Computed values

- AlSb (F-43m) with a substitutional selenium concentration of 1.1×10²¹ cm⁻³ (6.25% of the antimony sublattice), ordered doping with neutral centers, lattice parameters constrained to undoped r2SCAN+rVV10 values, excluding spin-orbit coupling: LAK on r2SCAN geometries (remark: not checked against measurements) conduction band edge shift ΔE_c on doping (lowest split level) -0.133 eV, unfolding weight of the lowest-energy CBM sublevel 66 %, doping-induced energy shift of the second level from the bottom of the split CB edge manifold 0.114 eV, CB-edge spectral weight in the 2nd-lowest split level 30 %
- F-43m GaP host with germanium incorporated at 1.56% of the gallium lattice positions (3.9×10²⁰ cm⁻³), periodic dopants in the neutral charge state, lattice vectors of the r2SCAN-relaxed undoped host, spin-orbit effects omitted: LAK on r2SCAN geometries (remark: not checked against measurements; its carriers are neither clearly free nor bound; the conduction band edge is ill-defined) doping-induced energy shift of the lowest sublevel of the split minority-spin conduction band minimum -0.098 eV, spectral weight carried by the lowest level split from the bottom of the conduction band, for minority spin 58 %, doping-induced energy shift of the second-lowest CBM sublevel, minority spin 0.048 eV, share of the conduction-band-edge spectral weight in its second-lowest split component (minority spin) 37 %
- MgZnO2 (Pmc21) with Sb on 3.12% of the Mg sites (6.6×10²⁰ cm⁻³), ordered alloy, periodic array of neutral dopants, at the undoped r2SCAN lattice, no spin-orbit coupling: LAK on r2SCAN geometries (remark: not checked against measurements) conduction band edge shift ΔE_c on doping (lowest split level) -2.172 eV, unfolding weight of the lowest-energy CBM sublevel 9 %, doping-induced energy shift of the second level from the bottom of the split CB edge manifold 0.150 eV, CB-edge spectral weight in the 2nd-lowest split level 89 %
- cubic SrTiO3:Zr (Pm-3m) with Zr_Ti on 3.7% of Ti sites, 6.2×10²⁰ cm⁻³, periodic dopants in the neutral charge state, lattice vectors of the r2SCAN-relaxed undoped host, spin-orbit effects omitted: LAK on r2SCAN geometries (remark: not checked against measurements; forms that distort the whole host were lower) conduction band edge shift ΔE_c on doping (lowest split level) 0.020 eV, unfolding weight of the lowest-energy CBM sublevel 89 %, doping-induced energy shift of the second level from the bottom of the split CB edge manifold 0.233 eV, CB-edge spectral weight in the 2nd-lowest split level 10 %
- ZnO:Pb (P6₃mc) with [Pb] = 5.9×10²⁰ cm⁻³ (1.39% of Zn sites), periodic dopants in the neutral charge state, lattice vectors of the r2SCAN-relaxed undoped host, spin-orbit effects omitted: r²SCAN (remark: not checked against measurements; the conduction band edge is ill-defined) conduction band edge shift ΔE_c on doping (lowest split level) -0.858 eV, unfolding weight of the lowest-energy CBM sublevel 31 %, doping-induced energy shift of the second level from the bottom of the split CB edge manifold 0.301 eV, CB-edge spectral weight in the 2nd-lowest split level 68 %
- 4H-SiC (P63mc) with S on 2.78% of the C sites (1.3×10²¹ cm⁻³), periodic array of neutral dopants, site beside 4 Si (hexagonal), at the undoped r2SCAN lattice, site symmetry m, no spin-orbit coupling: r²SCAN (remark: not checked against measurements; another form is close in energy, and other methods may prefer it; the conduction band edge is ill-defined) conduction band edge shift ΔE_c on doping (lowest split level) -0.677 eV, unfolding weight of the lowest-energy CBM sublevel 35 %, doping-induced energy shift of the second level from the bottom of the split CB edge manifold -0.066 eV, CB-edge spectral weight in the 2nd-lowest split level 44 %, change in energy on doping of the third-lowest component of the split conduction band edge 0.457 eV, share of spectral weight in the third-lowest sublevel of the split CBM 16 %
- 2H-MoS2 (P63/mmc) with Sb on 2.08% of the S sites (7.7×10²⁰ cm⁻³), bulk layered crystal, periodic array of neutral dopants, at the undoped r2SCAN+rVV10 lattice, no spin-orbit coupling: HSE06 on r2SCAN+rVV10 geometries (remark: not checked against measurements; its carriers are neither clearly free nor bound) conduction band edge shift ΔE_c on doping (lowest split level) -0.008 eV, unfolding weight of the lowest-energy CBM sublevel 88 %, doping-induced energy shift of the second level from the bottom of the split CB edge manifold 0.122 eV, CB-edge spectral weight in the 2nd-lowest split level 8 %
- F-43m GaSb host with tin incorporated at 1.56% of the gallium lattice positions (2.7×10²⁰ cm⁻³), ordered doping with neutral centers, lattice parameters constrained to undoped r2SCAN+rVV10 values, excluding spin-orbit coupling: TASK on r2SCAN geometries (remark: not checked against measurements) conduction band edge shift ΔE_c on doping (lowest split level) -0.066 eV, unfolding weight of the lowest-energy CBM sublevel 83 %, doping-induced energy shift of the second level from the bottom of the split CB edge manifold 0.065 eV, CB-edge spectral weight in the 2nd-lowest split level 16 %
- cubic SrTiO3 (Pm-3m) with Ge on 6.25% of the Ti sites (1.0×10²¹ cm⁻³), periodic array of neutral dopants, at the undoped r2SCAN lattice, no spin-orbit coupling: TASK on r2SCAN geometries (remark: not checked against measurements) conduction band edge shift ΔE_c on doping (lowest split level) 0.033 eV, unfolding weight of the lowest-energy CBM sublevel 79 %, doping-induced energy shift of the second level from the bottom of the split CB edge manifold 0.243 eV, CB-edge spectral weight in the 2nd-lowest split level 15 %
- anatase TiO2 (I41/amd) doped with W on 6.25% of the Ti sites (1.8×10²¹ cm⁻³), periodic dopants in the neutral charge state, lattice vectors of the r2SCAN-relaxed undoped host, spin-orbit effects omitted: r²SCAN (remark: not checked against measurements) doping-induced shift of the lowest sublevel of the split conduction band edge (majority spin) -0.283 eV, spectral weight of the lowest-energy component of the split conduction band edge E_c for majority-spin electrons 61 %, doping-induced shift of the second-lowest sublevel of the split conduction band edge (majority spin) 0.170 eV, second-lowest split CB-edge level spectral weight, majority spin 36 %
- 2H-MoTe2 (P63/mmc) with 6.25% of the Te atoms replaced by S (1.6×10²¹ cm⁻³), layered bulk, neutral dopants in a periodic supercell, undoped r2SCAN+rVV10 lattice parameters, without SOC: TASK on r2SCAN+rVV10 geometries (remark: not checked against measurements) conduction band edge shift ΔE_c on doping (lowest split level) -0.143 eV, unfolding weight of the lowest-energy CBM sublevel 15 %, doping-induced energy shift of the second level from the bottom of the split CB edge manifold 0.074 eV, CB-edge spectral weight in the 2nd-lowest split level 79 %
- Zn-substituted 3C-SiC (F-43m) at a doping level of 3.0×10²¹ atoms/cm³ (6.25% of C lattice positions), periodic dopants in the neutral charge state, lattice vectors of the r2SCAN-relaxed undoped host, spin-orbit effects omitted: LAK on r2SCAN geometries (remark: not checked against measurements; the conduction band edge is ill-defined) doping-induced energy shift of the lowest sublevel of the split minority-spin conduction band minimum -0.256 eV, spectral weight carried by the lowest level split from the bottom of the conduction band, for minority spin 28 %, doping-induced energy shift of the second-lowest CBM sublevel, minority spin 0.338 eV, share of the conduction-band-edge spectral weight in its second-lowest split component (minority spin) 63 %
- P-4m2 phase of GaAlAs2 with zinc substituted for 6.25% of its gallium atoms (6.8×10²⁰ dopants per cm³), chemically ordered alloy, periodic neutral impurities, r2SCAN lattice of the undoped host, spin-orbit coupling neglected: TASK on r2SCAN geometries (remark: not checked against measurements) conduction band edge shift ΔE_c on doping (lowest split level) 0.043 eV, unfolding weight of the lowest-energy CBM sublevel 50 %, doping-induced energy shift of the second level from the bottom of the split CB edge manifold 0.094 eV, CB-edge spectral weight in the 2nd-lowest split level 37 %
- F-43m GaSb host with selenium incorporated at 1.56% of the antimony lattice positions (2.7×10²⁰ cm⁻³), ordered doping with neutral centers, lattice parameters constrained to undoped r2SCAN+rVV10 values, excluding spin-orbit coupling: TASK on r2SCAN geometries (remark: not checked against measurements) conduction band edge shift ΔE_c on doping (lowest split level) -0.250 eV, unfolding weight of the lowest-energy CBM sublevel 52 %, doping-induced energy shift of the second level from the bottom of the split CB edge manifold 0.088 eV, CB-edge spectral weight in the 2nd-lowest split level 42 %
- 2H-MoS2 (P63/mmc) substitutionally doped with iodine to 7.7×10²⁰ cm⁻³ (2.08% of the sulfur sites), layered bulk, neutral dopants in a periodic supercell, undoped r2SCAN+rVV10 lattice parameters, without SOC: r2SCAN on r2SCAN+rVV10 geometries (remark: not checked against measurements; its carriers are neither clearly free nor bound) doping-induced shift of the lowest sublevel of the split conduction band edge (majority spin) -0.280 eV, spectral weight of the lowest-energy component of the split conduction band edge E_c for majority-spin electrons 26 %, doping-induced shift of the second-lowest sublevel of the split conduction band edge (majority spin) -0.028 eV, second-lowest split CB-edge level spectral weight, majority spin 62 %
- 2H-MoSe2 (P63/mmc) substitutionally doped with zirconium to 6.7×10²⁰ cm⁻³ (4.17% of the molybdenum sites), layered bulk, neutral dopants in a periodic supercell, undoped r2SCAN+rVV10 lattice parameters, without SOC: HSE06 on r2SCAN+rVV10 geometries (remark: not checked against measurements; its carriers are neither clearly free nor bound) conduction band edge shift ΔE_c on doping (lowest split level) -0.019 eV, unfolding weight of the lowest-energy CBM sublevel 39 %, doping-induced energy shift of the second level from the bottom of the split CB edge manifold 0.057 eV, CB-edge spectral weight in the 2nd-lowest split level 34 %, change in energy on doping of the third-lowest component of the split conduction band edge 0.106 eV, share of spectral weight in the third-lowest sublevel of the split CBM 18 %
- Tl-substituted 4H-SiC (P63mc, 2.78% of Si atoms replaced, dopant density 1.3×10²¹ cm⁻³), periodically repeated neutral dopants, h site coordinated by 4 C, r2SCAN lattice constants of the pristine host, site symmetry 3m, no SOC: LAK on r2SCAN geometries (remark: not checked against measurements; another form is close in energy, and other methods may prefer it) doping-induced energy shift of the lowest sublevel of the split minority-spin conduction band minimum 0.052 eV, spectral weight carried by the lowest level split from the bottom of the conduction band, for minority spin 75 %, doping-induced energy shift of the second-lowest CBM sublevel, minority spin 0.295 eV, share of the conduction-band-edge spectral weight in its second-lowest split component (minority spin) 21 %
- 2H-MoSe2 (P63/mmc) with 6.25% of the Se atoms replaced by S (2.0×10²¹ cm⁻³), layered bulk, neutral dopants in a periodic supercell, undoped r2SCAN+rVV10 lattice parameters, without SOC: TASK on r2SCAN+rVV10 geometries (remark: not checked against measurements) conduction band edge shift ΔE_c on doping (lowest split level) -0.066 eV, unfolding weight of the lowest-energy CBM sublevel 12 %, doping-induced energy shift of the second level from the bottom of the split CB edge manifold 0.024 eV, CB-edge spectral weight in the 2nd-lowest split level 80 %
- 2H-WS2 (P63/mmc) with Ti on 4.17% of the W sites (7.7×10²⁰ cm⁻³), bulk layered crystal, periodic array of neutral dopants, at the undoped r2SCAN+rVV10 lattice, no spin-orbit coupling: HSE06 on r2SCAN+rVV10 geometries (remark: not checked against measurements) conduction band edge shift ΔE_c on doping (lowest split level) 0.008 eV, unfolding weight of the lowest-energy CBM sublevel 29 %, doping-induced energy shift of the second level from the bottom of the split CB edge manifold 0.053 eV, CB-edge spectral weight in the 2nd-lowest split level 31 %, change in energy on doping of the third-lowest component of the split conduction band edge 0.109 eV, share of spectral weight in the third-lowest sublevel of the split CBM 37 %
- F-43m InSb host with oxygen incorporated at 1.56% of the antimony lattice positions (2.3×10²⁰ cm⁻³), ordered doping with neutral centers, lattice parameters constrained to undoped r2SCAN+rVV10 values, excluding spin-orbit coupling: r²SCAN (remark: not checked against measurements; the conduction band edge is ill-defined) conduction band edge shift ΔE_c on doping (lowest split level) -0.635 eV, unfolding weight of the lowest-energy CBM sublevel 38 %, doping-induced energy shift of the second level from the bottom of the split CB edge manifold 0.284 eV, CB-edge spectral weight in the 2nd-lowest split level 57 %
- Ge:Cd (Fd-3m, [Cd] = 3.4×10²⁰ cm⁻³, 0.781% of Ge sites), neutral dopants on a regular lattice, r2SCAN cell of the dopant-free crystal, SOC off, L valley used for the CBM: r²SCAN (remark: not checked against measurements) conduction band edge shift ΔE_c on doping (lowest split level) 0.023 eV, unfolding weight of the lowest-energy CBM sublevel 74 %, doping-induced energy shift of the second level from the bottom of the split CB edge manifold 0.104 eV, CB-edge spectral weight in the 2nd-lowest split level 18 %
- Ge:Be (Fd-3m, [Be] = 6.8×10²⁰ cm⁻³, 1.56% of Ge sites), neutral dopants on a regular lattice, r2SCAN cell of the dopant-free crystal, SOC off, L valley used for the CBM: r²SCAN (remark: not checked against measurements) conduction band edge shift ΔE_c on doping (lowest split level) 0.018 eV, unfolding weight of the lowest-energy CBM sublevel 8 %, doping-induced energy shift of the second level from the bottom of the split CB edge manifold 0.064 eV, CB-edge spectral weight in the 2nd-lowest split level 74 %, change in energy on doping of the third-lowest component of the split conduction band edge 0.282 eV, share of spectral weight in the third-lowest sublevel of the split CBM 14 %
- 3C-SiC (F-43m) with Cd on 3.12% of the C sites (1.5×10²¹ cm⁻³), periodic array of neutral dopants, at the undoped r2SCAN lattice, no spin-orbit coupling: HSE06 on r2SCAN geometries (remark: not checked against measurements) doping-induced energy shift of the lowest sublevel of the split minority-spin conduction band minimum -0.182 eV, spectral weight carried by the lowest level split from the bottom of the conduction band, for minority spin 27 %, doping-induced energy shift of the second-lowest CBM sublevel, minority spin 0.244 eV, share of the conduction-band-edge spectral weight in its second-lowest split component (minority spin) 63 %
- antimony-doped diamond (Fd-3m, 0.781% of C sites substituted, 1.4×10²¹ cm⁻³), periodic dopants in the neutral charge state, lattice vectors of the r2SCAN-relaxed undoped host, spin-orbit effects omitted: r²SCAN (remark: not checked against measurements) conduction band edge shift ΔE_c on doping (lowest split level) -0.182 eV, unfolding weight of the lowest-energy CBM sublevel 50 %, doping-induced energy shift of the second level from the bottom of the split CB edge manifold -0.041 eV, CB-edge spectral weight in the 2nd-lowest split level 46 %
- HfS2:As (space group P-3m1) with As substituting 2.08% of S, [As_S] = 6.2×10²⁰ cm⁻³, layered bulk, neutral dopants in a periodic supercell, undoped r2SCAN+rVV10 lattice parameters, without SOC: LAK on r2SCAN+rVV10 geometries (remark: not checked against measurements) doping-induced energy shift of the lowest sublevel of the split minority-spin conduction band minimum -0.007 eV, spectral weight carried by the lowest level split from the bottom of the conduction band, for minority spin 85 %, doping-induced energy shift of the second-lowest CBM sublevel, minority spin 0.183 eV, share of the conduction-band-edge spectral weight in its second-lowest split component (minority spin) 9 %
- GaP (F-43m) with Se on 6.25% of the P sites (1.5×10²¹ cm⁻³), periodic array of neutral dopants, at the undoped r2SCAN lattice, no spin-orbit coupling: r²SCAN (remark: not checked against measurements) conduction band edge shift ΔE_c on doping (lowest split level) -0.124 eV, unfolding weight of the lowest-energy CBM sublevel 81 %, doping-induced energy shift of the second level from the bottom of the split CB edge manifold 0.254 eV, CB-edge spectral weight in the 2nd-lowest split level 17 %